[RPBE//r2SCAN+rVV10] pristine AlN(11-20), neutral Sb atom on N's site, calculated in a cell of 1.07 square nanometers (remark: r2SCAN+rVV10 missed its lab check; includes a rearrangement of the surface): E_seg(5→1), negative when segregation is favoured = -7.38 eV, segregation energy from the fifth atomic layer to the second atomic layer (negative if favourable) = -1.70 eV, E(layer 3) − E(layer 5), negative if segregation is favourable = -0.67 eV, segregation energy from the fifth atomic layer to the fourth atomic layer (negative if favourable) = -0.11 eV